Simulation summary

r²SCAN+rVV10 run on IrBi₂ (space group #14) finished: bulk modulus B = 108 GPa
r2SCAN run on NdCoAsO (space group #129) finished: interband contribution to ε2 at 0.5 eV = 3.7, interband contribution to ε2 at 0.75 eV = 1.7, interband contribution to ε2 at 1 eV = 4.7, interband contribution to ε2 at 1.25 eV = 6.0, interband contribution to ε2 at 1.5 eV = 9.8, interband contribution to ε2 at 2 eV = 9.0
r2SCAN run on CeAg8Se6 (space group R-3) finished: selenium 4p band centre (filled states only, valence band top at zero) = -2.34 eV
r2SCAN run on RhRuTaO₆ (space group #102) finished: Ru-projected spin moment magnitude from a calculation with spin-orbit coupling = 0.99 μB